Computed values

formula & symmetry & case & method & DOS within ~0.2 eV of EF [states/eV per atom] \\
\hline
orthorhombic ordered Mg₀.₆Zn₀.₂Cd₀.₂ & No. 44 & 2 GPa & GGA-PBEsol & 0.296 \\